LaNbO4 (I41/amd); MS-PBEl; formation energy: -3.13 eV per atom
MgLu3N (Pm-3m, no. 221); TPSS; formation energy: -0.78 eV per atom
NaCu4P3 (R-3m, no. 166); r2SCAN+D3(BJ)-ATM; formation energy: -0.16 eV per atom
Ga4BAs3Sb2 (R3m, no. 160); WC (remark: doubtful: it includes the strain energy of another functional's geometry); formation energy: 0.00 eV per atom
Zr4HfRu (P4/mmm); HSE; formation energy: -0.22 eV per atom
Sc4Pd4Ag3Au (Imm2, no. 44); GGA-PBEsol; formation energy: -0.66 eV per atom
Ca2H2BrI (P4mm, no. 99); PBEsol+D3(BJ) (remark: doubtful: it relaxed to a cell whose proportions differ from the given one's by over 8%); formation energy: -1.71 eV per atom
Ni2AuCu (P4/mmm, no. 123); r²SCAN; formation energy: 0.09 eV per atom
Ca2ZnO3 (Immm, no. 71); SCAN (remark: doubtful: it includes the strain energy of another functional's geometry); formation energy: -2.64 eV per atom
Sc2AgGa3 (Pmm2, no. 25); HSE; formation energy: -0.56 eV per atom
BaNaN (I4mm, no. 107); OFR2; formation energy: 0.20 eV per atom
Nb2Re3 (C2/m, no. 12); r²SCAN; formation energy: -0.12 eV per atom